When the (10-10) surface of Pt2Pd7 in P-62m (19.7 Å film) is calculated with HISS, the calculated band gap is 0.0 eV.

When a neutral Ga interstitial in Ga6PAs4Sb in Cm (36-atom cell) is calculated with r²SCAN, the calculated widest gap near the Fermi level is 0.520 eV and the calculated gap between filled and empty levels is 0.000 eV.

When the AlAuHf(10$\bar{1}$0) surface in P$\bar{6}$2m, no. 189 (d$_{slab}$ = 11.7 Å) is calculated with HSE, the density of states within about 0.2 eV of the Fermi level is 0.477 states/eV per atom.

When the (110) surface of Ca3Ag2Zn in P4/mmm (7.7 Å film) is calculated with MACE-MPA-0 (machine-learned potential), the surface energy is 0.6 J/m².

When a sheet of SnGeTe2 in R3m (1 layer) is calculated with HSE12s (remark: doubtful), the ionization potential is 5.0 eV.

When the (100) surface of AuAsO4 in I-4 (15.1 Å film) is calculated with GGA-PBEsol, the electron affinity is 6.1 eV.

When Ga$_{2}$ZnRhSc$_{4}$ in R$\bar{3}$m, no. 166 is calculated with r²SCAN, the lattice constant a is 4.679 Å and the lattice constant c is 22.85 Å.

When tungsten at the scandium position (site 2 of 3) in Sc$_{3}$Se$_{2}$ in Pnma, no. 62 (1 out of 24) is calculated with r²SCAN, the lattice constant a is 10.45 Å, the lattice constant b is 3.678 Å, the lattice constant c is 10.31 Å, the mean distance from the doped site to its 4 nearest neighbours is 2.748 Å and the change in volume per atom is -0.857 %.

We ran GGA-PBEsol on Sc substituting for Pb (site 2 of 2) in Pb3O4 in Pbam (1 in 12) and found that its substitution energy is -4.3 eV.

We ran PET-OMat-S (machine-learned potential) on W$_{5}$Ta$_{4}$ in I4/mmm, no. 139 and found that its volume is 17 Å³ per atom.

When the CuYSTe(010) surface in P2$_{1}$/c, no. 14 (d$_{slab}$ = 3.7 Å) is calculated with HISS+SOC, the calculated smallest direct gap is 2.869 eV.

When CaCu2Zn2 in I4/mmm is calculated with HSEsol, the calculated band gap is 0.0 eV.